Simulation summary

PbSnSSe (space group Pm, No. 6), -3% (001) biaxial strain / rev-vdW-DF2 / energy relative to the unstrained cell 14.31 meV/atom / mean in-plane stress, positive in tension -2.922 GPa
2H-AgCoO2 (space group P63/mmc), +1.5% biaxial strain in the (0001) plane / PBEsol / energy relative to the unstrained cell 4.972 meV/atom / mean in-plane stress, positive in tension 4.820 GPa
Ba3BPO7 (space group P63mc, No. 186), -0.75% uniaxial strain parallel to [0001] / PBE / energy relative to the unstrained cell 0.288 meV/atom / uniaxial stress, positive in tension -0.744 GPa
NaFeAs (space group P4/nmm, No. 129), (001)-plane biaxial strain: +2.4%, cell clamped out of plane / MACE-MPA-0 (machine-learned potential) / energy relative to the unstrained cell 8.291 meV/atom / mean in-plane stress, positive in tension 3.062 GPa